DFT results

Calculations on a near-interface V_P at the Al$_2$O$_3$/InP(001) interface, In-terminated (1.9 Å into the InP from interface 2, the lower cation-terminated (001) face of InP against Al2O3, at a site bonded to 4 In) with TASK (remark: one site in one model; includes a wider rearrangement of the stack; the same calculation in HSE06 missed its lab check) yield a U_eff (q = -1) of -0.42 eV.
With hybrid DFT (HSE06), we obtain for the $\mathrm{B_{C}}$-$\mathrm{Sn_{C}}$ complex in cubic diamond (C) (charge 0, spin 1/2, about C3v symmetry) a total boron spin population of 0.36 electrons, a total carbon spin population of 0.48 electrons and a total tin spin population of 0.16 electrons.